We ran SevenNet-l3i5 (machine-learned potential) on HfZr3O8 (Pmmm) and found that its volume per atom is 11 Å³ per atom.
When Ru3HgC (Pm-3m, #221) (-1% [110] uniaxial strain) is calculated with GGA-PBEsol (remark: doubtful), the maximum local spin moment is 0.000 μ_B, the E_strain is 1.265 meV atom⁻¹ and the longitudinal stress in uniaxial tension (+) or compression (−) is -3.013 GPa.
We ran GGA-PBE on B2NP (P3m1, #156) and found that its C13 is 51.98 GPa, its C33 is 641.2 GPa and its C44 is 168.9 GPa.
When zinc-blende SiGe (F-43m, #216) (+1.6% (110) biaxial strain) is calculated with GGA-PBE, the E_strain is 5.942 meV atom⁻¹ and the average in-plane stress (tensile positive) is 2.647 GPa.
When HgMgTe2 (R3m, #160) is calculated with GGA-PBEsol, the bulk elastic modulus is 39 GPa.
When HfO2 (hafnium(IV) oxide) (P4_2/mnm, #136) (with the lattice vectors of IrO2) is calculated with revPBE, the calculated bandgap is 4.6 eV. As measured, unstrained HfO2 (amorphous) has a band gap of 5.7 eV (electron energy loss spectroscopy).
We ran GGA-PBEsol on Ti3CuAl2 (P2/m, #10) and found that its enthalpy of formation is -0.3 eV per atom.
When Zn3CdS3Se (Amm2) is calculated with LDA, the enthalpy of formation is -0.8 eV per atom.
We ran GGA-PBEsol on RuPt2NiGe4 (Pm) (-4.5% uniaxial strain along [010], other dimensions held) and found that its average nearest-neighbour interatomic distance is 2.416 Å, its minimum first-shell coordination distance d_min of Ru is 2.462 Å and its maximum distance from Ru to its first-shell neighbors is 2.942 Å.
When Cu2GaAlO4 (C2/m, #12) is calculated with SevenNet-l3i5 (machine-learned potential), the enthalpy of formation is -1.7 eV per atom.
When SrAl2TiO6 (Imm2, #44) (under biaxial strain of -3% in the (010) plane, other dimensions fixed) is calculated with GGA-PBE (remark: doubtful), the E_strain is 26.97 meV atom⁻¹.
We ran GGA-PBE on Ge7Si3 (R3m) (+1.6% biaxial strain in the (10-10) plane) and found that its strain perpendicular to the (10-10) plane is -0.697 %.
When Na4AuCuP2 (C2/m, #12) (under biaxial strain of +3% in the (100) plane, other dimensions fixed) is calculated with GGA-PBE (remark: doubtful), the electron effective mass is 0.25 m₀.
We ran GGA-PBE on RuGe (F-43m, #216) and found that its E − E(P213) is 794.5 meV atom⁻¹.
When WTeMoO9 (P3m1) (+1.5% shear strain between [0001] and [1-100]) is calculated with GGA-PBEsol, the calculated bandgap is 1.4 eV.
When a sheet of FeCrO4 (+3% uniaxial strain in its plane, at right angles to a shortest lattice vector) is calculated with PBE+U, the magnetization M is 1.0 μB/atom.